CoNiAgAl3 (P4mm) was studied in GGA-PBEsol, where its magnetic moment equals 0.07 Bohr magnetons per atom. ZrCo5 (F-43m) was studied in HSE, where its magnetic moment equals 1.32 Bohr magnetons per atom. Within MS-B86bl, Mg2TiPN4 (Fmm2) is found to have a magnetic moment of 0.00 Bohr magnetons per atom. Within HSE12s, Li5RhO4 (C2/m) is found to have a magnetic moment of 0.20 Bohr magnetons per atom. Within HSE, CsRb2RhO4 (I-4m2) (-3% uniaxial strain along [001], other dimensions held) is found to have a magnetic moment of 0.25 Bohr magnetons per atom. Ni5Cu (P-6m2) was studied in GAM, where its magnetic moment equals 0.52 Bohr magnetons per atom. MgCoZn2O6 (R3) (at 5 GPa) was studied in GGA-PBEsol, where its magnetic moment equals 0.30 Bohr magnetons per atom. MoRhCo6 (P4/mmm) was studied in LDA (VWN), where its magnetic moment equals 0.66 Bohr magnetons per atom. Within HSE, FeRuZn6 (Cmcm) (+0.75% shear strain between [010] and [001]) is found to have a magnetic moment of 0.00 Bohr magnetons per atom. Ti4CoCu8Al3 (P4/mmm) (at 8 GPa) was studied in GGA-PBEsol, where its magnetic moment equals 0.19 Bohr magnetons per atom. Hf3TiCu6 (Amm2) was studied in r²SCAN, where its magnetic moment equals 0.19 Bohr magnetons per atom. PdCo3Ni3 (R3m) was studied in BEEF-vdW, where its magnetic moment equals 1.03 Bohr magnetons per atom. Co7Pt (Fm-3m) (+2% biaxial strain in the (001) plane) was studied in GGA-PBEsol, where its magnetic moment equals 1.49 Bohr magnetons per atom. AlMo2Mn (F-43m) was studied in PBEsol+SOC (remark: not the ground state), where its magnetic moment equals 0.47 Bohr magnetons per atom. Within GGA-PBEsol, L21 GdAg2In (+6.75% shear strain between [110] and [001]) is found to have a magnetic moment of 1.78 Bohr magnetons per atom. Within LDA, HfZrVSe6 (R3) is found to have a magnetic moment of 0.13 Bohr magnetons per atom.